Simulation summary

1. NbTe$_{2}$ (R3m, No. 160): rev-vdW-DF2 formation energy from the elements -0.44 eV/atom
2. Ba$_{3}$In$_{2}$O$_{5}$F$_{2}$ (I4/mmm, No. 139): DFT (PBEsol) formation energy from the elements -2.56 eV/atom
3. Bi$_{2}$SiWO$_{8}$ (Pm, No. 6): DFT (PBE) (remark: doubtful: it includes the strain energy of another functional's geometry) formation energy from the elements -1.80 eV/atom
4. BaCaPb2O6 (P4/mmm): DFT (PBE) (remark: doubtful: it includes the strain energy of another functional's geometry) formation energy from the elements -1.61 eV/atom
5. ScBi$_{2}$AlO$_{6}$ (R3, No. 146): TPSS (remark: doubtful: it includes the strain energy of another functional's geometry) formation energy from the elements -2.24 eV/atom
6. Sn$_{2}$S$_{3}$Se (P3m1, No. 156): DFT (LDA) (remark: doubtful: it includes the strain energy of another functional's geometry) formation energy from the elements -0.20 eV/atom
7. In$_{2}$AlAsSb$_{2}$ (P3m1, No. 156): DFT (LDA) formation energy from the elements -0.13 eV/atom
8. PdNiZn$_{2}$ (P4/mmm, No. 123): DFT (PBE) formation energy from the elements -0.38 eV/atom
9. KBaHfNbO$_{6}$ (F-43m, No. 216): DFT (r2SCAN) formation energy from the elements -3.30 eV/atom
10. Li$_{2}$HfMoO$_{6}$ (R3, No. 146): DFT (PBE) (remark: doubtful: it includes the strain energy of another functional's geometry) formation energy from the elements -2.50 eV/atom
11. La2Pd2Cd (P4/mbm): DFT (PBE) (remark: doubtful: it includes the strain energy of another functional's geometry) formation energy from the elements -0.74 eV/atom
12. Ta$_{3}$Nb$_{2}$N$_{5}$ (Cm, No. 8): MACE-MPA-0 (machine-learned potential) formation energy from the elements -1.09 eV/atom
13. trigonal LiNbO$_{3}$, initialized in the R3c phase: DFT (PBE) (remark: doubtful: it includes the strain energy of another functional's geometry) formation energy from the elements -2.54 eV/atom; vs observed: formation enthalpy = -1365.2 kJ/mol (hexagonal, 298 K)
14. Sn$_{3}$C$_{2}$Ge (Imm2, No. 44): vdW-DF-C09 formation energy from the elements 0.69 eV/atom
15. PbGe$_{2}$SiS$_{5}$ (Cm, No. 8): MACE-MPA-0 (machine-learned potential) formation energy from the elements -0.26 eV/atom
16. MgCuO2 (P21/m): SCAN (remark: doubtful: it includes the strain energy of another functional's geometry) formation energy from the elements -1.84 eV/atom
17. CdZnSSe (Pmm2, No. 25): DFT (r2SCAN) (remark: doubtful: it includes the strain energy of another functional's geometry) formation energy from the elements -0.82 eV/atom
18. TiTaRu$_{2}$ (P4/mmm, No. 123): DFT (PBEsol) (remark: doubtful: it includes the strain energy of another functional's geometry) formation energy from the elements -0.52 eV/atom
19. MgAs$_{2}$O$_{6}$ (P-42$_{1}$m, No. 113): DFT (PBEsol) formation energy from the elements -1.55 eV/atom
20. La$_{2}$FeAlO$_{6}$ (P4/mmm, No. 123): DFT (PBEsol) (remark: doubtful: it includes the strain energy of another functional's geometry) formation energy from the elements -2.88 eV/atom
21. Nb$_{2}$Mo$_{2}$GeSi$_{7}$ (P4mm, No. 99): rev-vdW-DF2 formation energy from the elements -0.35 eV/atom
22. Pt3N (P6322): AM05 formation energy from the elements 0.69 eV/atom
23. 8H-SiC (P6$_{3}$mc, No. 186), starting from P63mc structure 1: r²SCAN+D3(BJ) (remark: doubtful: it includes the strain energy of another functional's geometry) formation energy from the elements -0.38 eV/atom; vs observed: SiC (phase not stated): formation enthalpy = -65.3 kJ/mol, or -0.338 eV/atom (298 K, marked uncertain)
24. WMoS$_{2}$Te$_{2}$ (P-6m2, No. 187): DFT (PBEsol) (remark: doubtful: it includes the strain energy of another functional's geometry) formation energy from the elements -0.47 eV/atom